Calculated properties

Task: estimate the r2SCAN+D3(BJ) result for AlInB6N4P4 in Pm, no. 6.
Answer: mean distance from In to its 3 nearest neighbours 2.075 Å and mean distance from Al to its 3 nearest neighbours 1.951 Å

Q: What does DFT-PBE give for the (11-20) SnSi4C3Ge2 surface in R3m, no. 160 (thickness t = 7.0 Å)?
A: The mean distance to the nearest neighbour is 2.052 Å, the distance between the film's outermost nuclei is 7.030 Å and the shortest distance between two atoms is 1.807 Å.